DFT results

formula & space group & method & result \\
\hline
orthorhombic TiDy$_2$O$_5$ & - & r2SCAN & rms displacement along one axis at 298 K (Dy) 0.063 Å; rms displacement along one axis at 298 K (Ti) 0.059 Å; rms displacement along one axis at 298 K (O) 0.077 Å \\
SnV$_3$ & Pm-3n, #223 & r2SCAN & rms displacement along one axis at 298 K (V) 0.071 Å; rms displacement along one axis at 298 K (Sn) 0.067 Å \\
Al$_2$AuCuSe$_4$ & I-42m, #121 & r2SCAN & rms displacement along one axis at 298 K (Cu) 0.179 Å; rms displacement along one axis at 298 K (Au) 0.309 Å; rms displacement along one axis at 298 K (Al) 0.112 Å; rms displacement along one axis at 298 K (Se) 0.136 Å \\
Ga2O3 & Pbcn & r2SCAN & rms displacement along one axis at 298 K (Ga) 0.060 Å; rms displacement along one axis at 298 K (O) 0.064 Å \\
Y$_4$N$_2$SeS$_2$ & C2/m, #12 & r2SCAN & rms displacement along one axis at 298 K (Y) 0.074 Å; rms displacement along one axis at 298 K (N) 0.080 Å; rms displacement along one axis at 298 K (Se) 0.076 Å; rms displacement along one axis at 298 K (S) 0.097 Å \\
WTa$_2$Ba$_4$O$_{12}$ & R3m, #160 & r2SCAN & rms displacement along one axis at 298 K (Ba) 0.082 Å; rms displacement along one axis at 298 K (Ta) 0.058 Å; rms displacement along one axis at 298 K (W) 0.062 Å; rms displacement along one axis at 298 K (O) 0.089 Å \\
ZrCs$_2$F$_6$ & P-3m1, #164 & r2SCAN & rms displacement along one axis at 298 K (Cs) 0.144 Å; rms displacement along one axis at 298 K (Zr) 0.119 Å; rms displacement along one axis at 298 K (F) 0.173 Å \\
VZn$_2$O$_4$ & Imma, #74 & r2SCAN+U & rms displacement along one axis at 298 K (Zn) 0.081 Å; rms displacement along one axis at 298 K (V) 0.069 Å; rms displacement along one axis at 298 K (O) 0.075 Å \\
Mg3MnO2(BO3)2 & C2/m & r2SCAN+U & rms displacement along one axis at 298 K (Mg) 0.071 Å; rms displacement along one axis at 298 K (Mn) 0.054 Å; rms displacement along one axis at 298 K (B) 0.064 Å; rms displacement along one axis at 298 K (O) 0.070 Å \\
MgSrSbF & P4/nmm, #129 & r2SCAN & rms displacement along one axis at 298 K (Sr) 0.110 Å; rms displacement along one axis at 298 K (Mg) 0.108 Å; rms displacement along one axis at 298 K (Sb) 0.099 Å; rms displacement along one axis at 298 K (F) 0.114 Å \\
Co$_2$YB$_2$ & I4/mmm, #139 & r2SCAN & rms displacement along one axis at 298 K (Y) 0.066 Å; rms displacement along one axis at 298 K (Co) 0.055 Å; rms displacement along one axis at 298 K (B) 0.072 Å \\
Co$_4$NiS$_8$ & F-43m, #216 & r2SCAN & rms displacement along one axis at 298 K (Ni) 0.076 Å; rms displacement along one axis at 298 K (Co) 0.080 Å; rms displacement along one axis at 298 K (S) 0.082 Å \\
WNiDyNaO$_6$ & P2$_1$, #4 & r2SCAN+U & rms displacement along one axis at 298 K (Na) 0.111 Å; rms displacement along one axis at 298 K (Dy) 0.066 Å; rms displacement along one axis at 298 K (Ni) 0.065 Å; rms displacement along one axis at 298 K (W) 0.056 Å; rms displacement along one axis at 298 K (O) 0.079 Å \\
Ta$_2$Ca$_2$O$_7$ & Fd-3m, #227 & r2SCAN & rms displacement along one axis at 298 K (Ca) 0.100 Å; rms displacement along one axis at 298 K (Ta) 0.063 Å; rms displacement along one axis at 298 K (O) 0.079 Å \\
MnSrBaSe$_3$ & Pnma, #62 & r2SCAN+rVV10 & rms displacement along one axis at 298 K (Ba) 0.102 Å; rms displacement along one axis at 298 K (Sr) 0.115 Å; rms displacement along one axis at 298 K (Mn) 0.106 Å; rms displacement along one axis at 298 K (Se) 0.105 Å \\